Computed values

crystal & case & theory & remark & base-10 logarithm of the per-site net rate in s⁻¹ at 250 °C, assuming no competing reactions & base-10 logarithm of the per-site net rate in s⁻¹ at 400 °C, assuming no competing reactions & base-10 logarithm of the per-site net rate in s⁻¹ at 550 °C, assuming no competing reactions \\
\hline
hydroxylated monoclinic HfO2(-111), with 2.3 terminal OH and 2.3 bridging OH per nm² & reaction [C4H9S]* + MoO2Cl2 → Cl* + [C4H9S]MoO2Cl* at a full inhibitor layer of butanethiol (bound by BuSH + OH* → C4H9S* + H2O; 3.8 per nm²), less one molecule per cell,, 1.31 nm² cell, gas at 10 Pa & transition-state theory on r²SCAN+rVV10 & not checked against measurements; from a constrained structure, not a true saddle; in the adsorbed product the ligand only bridges to the surface; the product can fall back, so it assumes a further step that takes 1 s; the separated products may be too high; with estimated vibrations & -1.0 & -0.8 & -2.4 \\